compound & symmetry & case & theory & remark & result \\
\hline
PbCd$_{3}$Se$_{3}$Te & #25 & +3% biaxial strain in (010), no Poisson relaxation & optPBE-vdW & - & strain energy per atom 13.59 meV atom⁻¹; mean in-plane normal stress in the tension-positive convention 2.132 GPa \\
Ca3La3AlGa2Si3 & C2 & - & HSE06 & - & calculated band gap 0.0 eV \\
Hf$_{2}$NiAl & #25 & - & HSE06 & - & heat of formation -0.3 eV per atom \\
Ca$_{2}$IrAgN & #123 & - & MACE-MPA-0 (machine-learned potential) & - & cell volume per atom 20 Å³/atom \\
GaAlAsSb & #156 & biaxially strained by -3.6% in the (0001) plane & PET-OMat-S (machine-learned potential) & - & cell volume per atom 25 Å³/atom \\
Na$_{2}$AlGaSe$_{4}$ & #82 & - & r2SCAN-L & - & heat of formation -1.1 eV per atom \\
ScAuCu & #123 & - & LDA (VWN) & - & density of states N(E) averaged over approximately E$_{F}$ ± 0.4 eV 0.370 states/eV per atom \\
Zn$_{2}$AlGa$_{3}$O$_{8}$ & #166 & - & PBEsol & without LO-TO splitting & highest Γ-point phonon frequency 697 cm⁻¹ \\
Ag$_{3}$In$_{2}$GaS$_{6}$ & #12 & - & r2SCAN & - & mass per unit volume 4.955 g/cm^3; mean nearest-neighbour (NN) spacing 2.405 Å; unit-cell edge length a 6.503 Å; lattice parameter b 11.33 Å; lattice parameter c 7.787 Å; β (conventional cell) 107.7 deg \\
HfSiC$_{2}$ & #26 & biaxially strained by -3.6% in the (001) plane & PBEsol & doubtful: the gap is so narrow that the bands may be crossed or inverted & calculated smallest valence-to-conduction band gap at the same k-point 0.201 eV \\
V$_{5}$Mg & #65 & - & PBEsol & - & heat of formation 0.2 eV per atom \\
Ba$_{2}$La$_{2}$O$_{2}$Se$_{3}$ & #12 & - & TM & - & m$_{e}$* 0.62 m₀ \\